v2-sregTM predicts that Hf$_\text{Nb}$ in eta-carbide Nb$_3$Cr$_3$C (1 in 12) (remark: doubtful: the average over energy may be far from the value at the Fermi level itself, and can even change the other way) has a DOS within ~0.4 eV of E$_F$ of 0.761 states/eV per atom.
DFT (PBEsol) gives Nb$_\text{Ta}^{0}$ (next to 8 Ta) in orthorhombic Ta$_6$NbMo (Cmmm) (32-atom cell, from the pure elements) a formation energy of -0.04 eV.
optB88-vdW gives Zn substituting for Al (site 3 of 3) in Sr2Au3AgAl4 (C222) (1 in 12) a DOS within ~0.4 eV of E$_F$ of 0.483 states/eV per atom.
DFT (PBEsol) gives Sn substituting for Ga (next to 4 Sb) in Ga5PSb4 (I-4) (1 in 20) (remark: doubtful) an energy of substitution of 0.69 eV.
PET-OMat-S (machine-learned potential) gives orthorhombic Ir$_2$Co$_4$Pt (Imm2) a bulk modulus B$_0$ of 128 GPa.
r2SCAN meta-GGA gives Te$_\text{Sb}$ in cubic KBaSb (F-43m) (1 in 8) (remark: doubtful) an energy of substitution of -0.63 eV.
PET-OMat-S (machine-learned potential) gives Va$_\text{Na}^{0}$ in tetragonal NaBiTi$_2$O$_6$ (P4mm) (40-atom cell, from the pure elements) a formation energy of 3.38 eV.
r2SCAN meta-GGA predicts that the (010) face of orthorhombic AuAg$_5$Zn$_6$ (Cmmm) (13.1 Å film) (remark: doubtful: the k-mesh, or the interpolation on it, may be too coarse) has a work function Φ of 4.53 eV.